Computed values

## hydroxylated hexagonal La2O3(0001) surface at a coverage of 10.0 OH nm⁻², O atom (bonded to H and C, and to La of the surface; donating an H bond to O) of intact adsorbed acetylacetone (enol), 0.83 nm⁻² coverage
r2SCAN+rVV10 results
remark: one of several forms of this termination; the surface is metastable, as it has a lower form; at best metastable, as a reacted form is lower; a bond of the surface opens
bond length O-H: 1.00 Å
bond length O-C: 1.45 Å
bond length O-La (to the surface): 2.67 Å
hydrogen-bond length from H to its acceptor (donated to O): 1.65 Å
height above the adsorbate-free surface's top heavy atom: 0.7 Å